Q: What does DFT-HSE06 give for Ta2NbSe4S2 in P3m1?
A: The calculated Eg is 0.0 eV.

Q: What does DFT-r2SCAN give for Sc5Mg2Fe2 in Cmce?
A: The density of electronic states at εF is 0.70 per eV per atom.

Task: estimate the DFT-r2SCAN result for AgPt4Y2Ge3 in P-4m2.
Answer: reflectance at a wavelength of 450 nm 40 %, reflectance at a wavelength of 550 nm 39 %, reflectance at a wavelength of 633 nm 49 % and reflectance at a wavelength of 650 nm 53 %

Q: What does r2SCAN+rVV10 give for PbCsPSe4 in P21/m?
A: The calculated minimum direct energy gap is 1.91 eV and the calculated fundamental gap including spin–orbit effects is 1.71 eV.
Measurements on PbCsPSe4 (orthorhombic, Pnma) find a band gap of 2.08 eV.

Q: What does r2SCAN+rVV10 shifted to the HSE06 gap give for SrSnSe3 in Pnma?
A: The long-wavelength refractive index is 3.19, the electronic contribution to the dielectric constant is 10.1, the real refractive index (589 nm) is 3.63, the long-wavelength refractive-index anisotropy is 0.329, the birefringence (λ = 589 nm) is 0.471 and the energy at which direct absorption first reaches 1 per micrometre is 1.21 eV.

Q: What does DFT-r2SCAN give for Cs2KCoC6N6 in P21/c?
A: The occupation n_2p per C atom is 2.5, the VBM-referenced center of mass of the occupied C 2p partial DOS is -2.67 eV, the occupation n_2p per N atom is 3.7 and the VBM-referenced center of mass of the occupied N 2p partial DOS is -1.86 eV.

Q: What does DFT-r2SCAN give for Co5WTi4 in P4/mmm?
A: The reflectance at a wavelength of 450 nm is 53 %, the reflectance at a wavelength of 550 nm is 49 %, the reflectance at a wavelength of 633 nm is 49 % and the reflectance at a wavelength of 650 nm is 49 %.

Q: What does r2SCAN+rVV10 give for SbNS in P21/c?
A: The bulk modulus is 8 GPa.

Task: estimate the r2SCAN+rVV10 result for Pu2MnNa3Se6 in C2/m.
Answer: Mn 3d partial density of states at the Fermi level per eV per Mn atom 0.048, Pu 6d partial density of states at the Fermi level per eV per Pu atom 0.047, Pu 5f partial density of states at the Fermi level per eV per Pu atom 1.38 and Se 4p partial density of states at the Fermi level per eV per Se atom 0.084

Task: estimate the r2SCAN+U result for CoZn4O5 in P3m1.
Answer: hole effective mass mh* in the (001) plane 4.5 m_0

Q: What does DFT-r2SCAN give for Al4CoHf in Pmma?
A: The density of electronic states at εF is 0.57 per eV per atom.

Q: What does DFT-r2SCAN give for Y2ON in C2/c?
A: The C46 is -1.1 GPa.

Q: What does DFT-HSE06 give for ordered Hg0.75Cd0.25Te in Pmn21?
A: The calculated Eg is 0.4 eV.

Q: What does DFT-r2SCAN give for RuTi6As2 in P-62m?
A: The CIE L* is 78, the CIE a* is 4, the b* is 5 and the C*ab is 7.

Q: What does DFT-r2SCAN give for CaAmO(BO3) in Pnma?
A: The spontaneous magnetization is 0.73 T.

Task: estimate the DFT-r2SCAN result for Sc4SiTe2Se in P2/m.
Answer: occupation n_5p per Te atom 4.7, occupied Te 5p band center relative to the Fermi level -3.97 eV, occupation n_4p per Se atom 4.8 and occupied Se 4p band center relative to the Fermi level -5.00 eV

Q: What does DFT-r2SCAN give for PuLiRbO3 in P21/m?
A: The conduction-band effective mass is 14.00 m_0.

Q: What does DFT-HSE06 give for PuLa3Cs3O8 in R-3m?
A: The calculated minimum direct energy gap is 3.17 eV.

Task: estimate the DFT-r2SCAN result for AlPd3Li in Cmcm.
Answer: average volume per atom 14 Å^3/atom

Q: What does DFT-r2SCAN give for Zr3Nd4O12 in P-1 (remark: 4f levels left out)?
A: The calculated Eg is 4.6 eV.

Task: estimate the r2SCAN+rVV10 result for Ba4OS3 in Pmm2.
Answer: valence-band separation Ev1 − Ev2 0.00 eV

Q: What does DFT-r2SCAN give for Pd5LaCa4 in P4/mmm?
A: The bulk modulus is 61 GPa.

Q: What does DFT-r2SCAN give for CaMg2S3O12 in P63/m?
A: The average Bader volume of Ca is 12.9 Å^3, the average Bader volume of Mg is 4.7 Å^3, the average Bader volume of S is 3.4 Å^3 and the average Bader volume of O is 15.7 Å^3.

Q: What does DFT-r2SCAN give for Cu5Ti3 in Fmmm?
A: The net magnetic moment μ is 0.3 μB/atom.